formula & symmetry & system & theory & result \\
\hline
Hf4MoGa & P4/mcc & - & vdW-DF-cx & computed VBM–CBM gap 0.00 eV \\
C$_{15}$H$_7$Cl$_2$N$_4$O$_2$ & P2$_1$/c & - & OFR2 & hole effective mass (harmonic mean over directions) 1.230 mₑ \\
KGdSSe & R3m & - & DFT-PBEsol & hole effective mass (harmonic mean over directions) 0.433 mₑ; maximum site-projected spin moment 6.776 μ_B \\
Nb$_5$Ta & P$\bar{6}$2m & - & DFT-r2SCAN & density of states within about 0.2 eV of the Fermi energy 1.292 states/eV per atom \\
PbZnTe$_2$ & R3m & +1% (0001) biaxial strain & GW (G₀W₀@r2SCAN) & computed E$_g$^dir 1.425 eV \\
CdGaBiSe & R3m & - & DFT-r2SCAN & computed VBM–CBM gap 0.00 eV \\
CFN & Imm2 & at a pressure of 2 GPa & mTASK & electron effective mass 0.93 mₑ \\
hexagonal Laves phase Mn2Co3Ge & P63/mmc & - & DFT-PBEsol & magnetization M 1.65 μB per atom \\